First-principles data

HISS gives a (100)-oriented surface of GaZnNb (P4/nmm, tetragonal) (9.2 Å film) a theoretical band gap of 0.00 eV.
HSEsol predicts that a (001)-oriented surface of Pd3K2Te4 (Fmmm, orthorhombic) (13.5 Å film) has a theoretical band gap of 1.04 eV.
rMS-RPBEl gives a (10-11)-oriented surface of In2Te3 (R-3c, rhombohedral) (9.2 Å film) a theoretical band gap of 0.60 eV. As measured, bulk In2Te3 (F-43m) has a band gap of 1.2 eV.
HSE12s gives a (010)-oriented surface of Y6AsSe5 (C2/m, monoclinic) (12.1 Å film) a theoretical band gap of 0.00 eV.
HSE03+SOC predicts that a (010)-oriented surface of Pt2Ti (Immm, orthorhombic) (7.5 Å film) has a theoretical band gap of 0.00 eV.
HISS gives a (10-10)-oriented surface of Y2NO (R-3m, rhombohedral) (9.8 Å film) a theoretical band gap of 0.00 eV.
HISS gives ordered W0.625Mo0.375 (R32, rhombohedral) a theoretical band gap of 0.00 eV.
hybrid DFT (HSE06) gives Cs4LiAg3Ti2Te8 (C2) a theoretical band gap of 1.73 eV.
HISS predicts that the (100) surface of Ba2SnBi2 (Cmc21) (9.4 Å film) has a theoretical band gap of 0.82 eV.
TM predicts that Al3Ag (P4/nmm, tetragonal) has a theoretical band gap of 0.00 eV.
DFT-LDA gives AgCu3Ni2Sn2 (R-3m) a theoretical band gap of 0.00 eV.
WC gives Ba2SrV2O8 (R-3m) a theoretical band gap of 3.78 eV.
PBEsol+DMFT gives a (110)-oriented surface of CrNaRb2F6 (Fm-3m, cubic) (5.9 Å film) a theoretical band gap of 4.73 eV.
r2SCAN+D3(BJ) gives SnInTe (R-3m, rhombohedral) (remark: doubtful: the gap is so narrow that the bands may be crossed or inverted) a theoretical band gap of 0.07 eV.
hybrid DFT (HSE06) predicts that a (11-20)-oriented surface of CoBaF6 (R-3m, rhombohedral) (7.3 Å film) has a theoretical band gap of 3.17 eV.
hybrid DFT (HSE06) gives a (11-20)-oriented surface of Al4PtCo2Ru (R-3m, rhombohedral) (8.3 Å film) a theoretical band gap of 0.00 eV.